We ran PBEsol on HSE06 geometries on a S dopant on an O site in monoclinic HfO2 (charge -1, spin 1/2, on the O site with 3 Hf at a mean 2.08 Å, about C1 symmetry, nucleus: Hf with 7 O at 2.05 to 2.24 Å, 3.31 Å from the atom with the most spin) (remark: hardly checked against measurements for such a metal; the orbital term is left out, and may be large; the isotropic part lacks core polarization) and found that its isotropic hyperfine coupling constant of ¹⁷⁷Hf is 9.61 MHz and its axial part (A∥ − A_iso)/2 of the ¹⁷⁷Hf hyperfine tensor is -0.89 MHz.